Computed values

We ran r2SCAN+rVV10 on MoCl5 adsorbed on clean copper (111) surface (cell footprint 0.88 nm²) and found that its shortest distance from the molecule's Mo to the surface's Cu is 2.61 angstrom, its shortest distance from the molecule's Cl to the surface's Cu is 2.32 angstrom, its maximum relative elongation of the molecule's Mo–Cl bonds on adsorption is 14 % and its q<sub>Bader</sub> of the adsorbed molecule is -1.17 e.